Calculated properties

formula  space group  functional  mean Bader charge (Li) [e]  mean Bader charge (Ac) [e]  mean Bader charge (O) [e]  mean Bader charge (Te) [e]
LiAcOTe  P4/nmm  r2SCAN  0.87  2.17  -1.45  -1.58